B$_{6}$TeO$_{12}$ (space group R-3, no. 148), (11-23) slab; r²SCAN; E$_{surf}$: 0.8 J m-2
Cs$_{4}$Al$_{2}$O$_{6}$ (space group C2/m, no. 12); r²SCAN0; atomic volume: 21 A^3/atom
Tc$_{8}$BC (space group P-6m2, no. 187); PBEsol; D$_{calc}$: 10.78 g/cc; E$_{hull}$ (compound itself excluded from the hull): 77 meV/atom; total DOS at the Fermi energy: 0.70 per eV per atom
Be2SiS4 (space group P21); r²SCAN+rVV10; D$_{calc}$: 2.42 g/cc; E$_{hull}$ (compound itself excluded from the hull): 46 meV/atom; E$_{coh}$: 4.53 eV atom⁻¹
CuCON$_{2}$BF$_{4}$ (space group Cm, no. 8); r²SCAN+U+rVV10; D$_{calc}$: 2.16 g/cc; E$_{hull}$ (compound itself excluded from the hull): 56 meV/atom
CaGeN2 (space group I-42d); r²SCANh; net magnetization: 0.0 μ_B/atom
Sn$_{2}$ZnTeO$_{8}$ (space group C2/m, no. 12); TASK; theoretical smallest vertical gap minus fundamental gap at the TASK level: 0.00 eV
BeGa2Se4 (space group I-4); r²SCAN+rVV10; atomic volume: 22 A^3/atom
Sc5TiN6 (space group C2/m); r²SCAN; net magnetization: 0.0 μ_B/atom
MoTi$_{2}$C$_{3}$ (space group P6$_{3}$/mmc, no. 194), (10-10) slab; r²SCAN; electron work function: 3.9 eV
NbScMg$_{2}$O$_{6}$ (space group R3, no. 146); r²SCAN; shear modulus: 89 GPa; E-modulus: 228 GPa
Al$_{5}$Cu$_{4}$Ni (space group C2/m, no. 12), (11-2) slab, non-spin-polarized; r²SCAN; E$_{surf}$: 1.7 J m-2